{"compound": "GeMoSi3W", "space_group": "Amm2", "system": "uniaxial [100] strain of +3%, laterally clamped", "method": "DFT-PBEsol", "remark": "doubtful", "density of states N(E) averaged over approximately E_F ± 0.2 eV [states/eV per atom]": 0.113}